SrMgO$_{2}$ (P4/mmm, no. 123)
functional: HSE06
computed least direct gap: 3.50 eV

beta-gallium(III) selenide
functional: HSE06
computed least direct gap: 2.12 eV
computed band gap with spin-orbit coupling: 2.06 eV
experiment: band gap 1.98 eV (β, 300 K, electrical), band gap 1.96 eV (β, 300 K, indirect, electroabsorption)